Calculated properties

I-4 ZnAl2Te4(100) on Fm-3m PbSe(100) by r2SCAN+rVV10 with HSE06 band edges (remark: this method missed its lab check) => conduction offset (film less substrate) 0.27 eV
cubic PrN(100)/monoclinic Bi2Se3O10(100) by r2SCAN+rVV10 with HSE06 band edges (remark: 4f levels left out; this method missed its lab check) => conduction offset (film less substrate) -0.34 eV
cubic PbS(110)/orthorhombic LiB3O5(100) by r2SCAN+rVV10 with HSE06 band edges (remark: this method missed its lab check) => conduction offset (film less substrate) -3.19 eV
tetragonal ZrO2(101)/rhombohedral Bi2Te2Se(0001) by r2SCAN+rVV10 with HSE06 band edges (remark: this method missed its lab check) => conduction offset (film less substrate) 2.88 eV
cubic PbTe(110)/cubic SrTiO3(110) by r2SCAN+rVV10 with HSE06 band edges (remark: this method missed its lab check) => conduction offset (film less substrate) -0.44 eV
I-42d MgGeP2(101) on I-42d CuGaSe2(101), fit 2 by HSE06 hybrid DFT (remark: this method missed its lab check) => conduction offset (film less substrate) 0.30 eV
tetragonal MnF2(100)/cubic PbS(110) by r2SCAN+rVV10 with HSE06 band edges (remark: this method missed its lab check) => conduction offset (film less substrate) 3.05 eV
orthorhombic SiSe2(010)/tetragonal Pb2ZrTiO6(110) [perovskite (100)] by r2SCAN+rVV10 with HSE06 band edges => conduction offset (film less substrate) -1.55 eV